Computed values

1. NbTa2HfC4 [#160]: WC density of states within about 0.4 eV of the Fermi level 0.305 states/eV per atom